crystal; case; theory; remark; energy change on desorption of the gaseous product [eV]
hydroxylated low-cristobalite SiO2(101) with 4.9 non-geminal silanols per nm²; "etch step (*O)2SiF2 + HCl(g) + H2O(g) → (*O)SiClF2 + *OH + H2O(g) (HCl breaking the Si-O back bond, with H2O as the proton's relay; once the site has reacted with 1 HF), cell area 1.63 nm²"; RPBE//r²SCAN+rVV10; "not checked against measurements; a better way to the gas may need less"; 0.34